- H interstitial at Si₃N₄/polar GaN interfaces, 2.7 Å into amorphous Si₃N₄ from interface 1, Ga face (0001) of GaN against Si₃N₄, bonded to 1 N at charge +2 and to 1 Si at charge -1: HISS (remark: one site in one model; shallow levels aren't counted; the defect moves or rebonds away from this site; its depth differs with its charge) energetically favoured charge state with EF at the top of the GaN valence band 2 e, most stable defect charge when the Fermi energy is at the bottom of the GaN conduction band -1 e